First-principles data

We ran HSEsol on NbW in Pm-3m and found that its calculated VBM–CBM gap is 0.00 eV.